Rb₂SeCl₄IBr [I4mm, no. 107], under biaxial strain of +2.4% in the (110) plane, other dimensions fixed; PET-OMat-S (machine-learned potential); total energy per atom referenced to zero strain: 2.200 meV per atom; mean in-plane stress σ∥ (positive = tensile): 0.386 GPa
Ag₄AuSn [C2, no. 5], uniaxial ε_[001] = -3.6%, ε⊥ = 0; DFT (r2SCAN) (remark: doubtful); total energy per atom referenced to zero strain: 12.05 meV per atom
Ag₁₀PtAu [Fmmm, no. 69], (100) plane strained biaxially by +3%; HSEsol (remark: doubtful); total energy per atom referenced to zero strain: 17.34 meV per atom
Mg2Pb3S5 [R-3m], +2% uniaxial strain along [1-100]; DFT (r2SCAN); total energy per atom referenced to zero strain: 1.936 meV per atom; longitudinal stress in uniaxial tension (+) or compression (−): 1.339 GPa
Pd₂In₃ [P3̄m1, no. 164], uniaxial ε_[0001] = +2.4%, ε⊥ = 0; r²SCAN+SOC (remark: doubtful); total energy per atom referenced to zero strain: 6.173 meV per atom
Si2Ge3C [Imm2], -0.5% biaxial strain in the (001) plane; hybrid DFT (HSE06); total energy per atom referenced to zero strain: 0.565 meV per atom; mean in-plane stress σ∥ (positive = tensile): -1.018 GPa
NbCoNiAl [F4̄3m, no. 216], uniaxial strain ∥ [111]: +2%; hybrid DFT (HSE06) (remark: doubtful); total energy per atom referenced to zero strain: 4.858 meV per atom; longitudinal stress in uniaxial tension (+) or compression (−): 5.605 GPa
AgCuIn [I4mm, no. 107], under biaxial strain of -4.5% in the (100) plane, other dimensions fixed; PET-MAD-S 1.6 (machine-learned potential); total energy per atom referenced to zero strain: 46.35 meV per atom; mean in-plane stress σ∥ (positive = tensile): -11.03 GPa
Be₃Hg₂ZnS₆ [P3m1, no. 156], under biaxial strain of -3.6% in the (0001) plane, other dimensions fixed; PET-OMat-S (machine-learned potential); total energy per atom referenced to zero strain: 23.17 meV per atom; mean in-plane stress σ∥ (positive = tensile): -5.734 GPa
AuIrS₂ [R3̄m, no. 166], uniaxial strain ∥ [0001]: -2%; r²SCAN-L; total energy per atom referenced to zero strain: 6.069 meV per atom; longitudinal stress in uniaxial tension (+) or compression (−): -4.821 GPa
Al₂Se₅ [C2/m, no. 12], uniaxial strain ∥ [010]: -3%; DFT (LDA); total energy per atom referenced to zero strain: 6.675 meV per atom; longitudinal stress in uniaxial tension (+) or compression (−): -3.065 GPa
vacancy-ordered layered perovskite cesium bismuth bromide, (0001) plane strained biaxially by -1.5%; DFT-PBEsol; total energy per atom referenced to zero strain: 1.185 meV per atom; mean in-plane stress σ∥ (positive = tensile): -0.348 GPa
SnBi2Se2Te2 [R3m], +0.8% biaxial strain in the (0001) plane; optB86b-vdW; total energy per atom referenced to zero strain: 0.773 meV per atom; mean in-plane stress σ∥ (positive = tensile): 0.520 GPa
GaAl3AsSb3 [P3m1], +2.4% uniaxial strain along [0001], other dimensions held; optB88-vdW; total energy per atom referenced to zero strain: 5.628 meV per atom; longitudinal stress in uniaxial tension (+) or compression (−): 2.501 GPa
CuInTe2 [I-42d], -1.5% biaxial strain in the (110) plane, other dimensions held; PET-OMAD-S (machine-learned potential); total energy per atom referenced to zero strain: 4.851 meV per atom; mean in-plane stress σ∥ (positive = tensile): -1.798 GPa
Mg₃HgTe₄ [P4̄3m, no. 215], uniaxial strain ∥ [001]: -1.5%; AM05; total energy per atom referenced to zero strain: 0.452 meV per atom; longitudinal stress in uniaxial tension (+) or compression (−): -0.285 GPa